First-principles data

| Crystal | Symmetry | System | Method | Result |
|---|---|---|---|---|
| hexagonal LaCuSi | P63/mmc | r2SCAN structure | DFT (r2SCAN) | ρλ along the a axis at constant λ 31.5 ×10⁻¹⁶ Ω m²; c-axis ρ₀λ figure of merit in the constant-mean-free-path approximation 73.7 ×10⁻¹⁶ Ω m²; resistivity scaling figure of merit ρλ (constant-λ approximation, from orientation-averaged σ) 38.9 ×10⁻¹⁶ Ω m² |
| orthorhombic CaPtAl | Pnma | r2SCAN structure, axes b < a < c | LAK | ρλ along the a axis at constant λ 17.9 ×10⁻¹⁶ Ω m²; product of bulk resistivity and electron mean free path for current along b, with constant mean free path 10.1 ×10⁻¹⁶ Ω m²; c-axis ρ₀λ figure of merit in the constant-mean-free-path approximation 34.7 ×10⁻¹⁶ Ω m²; resistivity scaling figure of merit ρλ (constant-λ approximation, from orientation-averaged σ) 16.3 ×10⁻¹⁶ Ω m² |
| hexagonal SrCo2Al9 | P6/mmm | r2SCAN structure | r2SCAN+SOC | ρλ along the a axis at constant λ 43.5 ×10⁻¹⁶ Ω m²; c-axis ρ₀λ figure of merit in the constant-mean-free-path approximation 23.3 ×10⁻¹⁶ Ω m²; resistivity scaling figure of merit ρλ (constant-λ approximation, from orientation-averaged σ) 33.7 ×10⁻¹⁶ Ω m² |
| antiperovskite Ni3CdN | - | r2SCAN structure | hybrid DFT (HSE06) | product of bulk resistivity and electron mean free path, ρ₀λ, for constant mean free path 12.6 ×10⁻¹⁶ Ω m² |